DFT results

| Compound | Symmetry | Method | Hole mass (harmonic mean over directions) [m_e] | Shear modulus (Hill average) [GPa] | Young's modulus (Hill average) [GPa] | Elastic constant C11 [GPa] | Elastic constant C12 [GPa] |
|---|---|---|---|---|---|---|---|
| tetragonal BeIn₂SiN₄ | I-42m | DFT-PBEsol | 0.387 | 84.80 | 217.9 | 237.6 | 123.0 |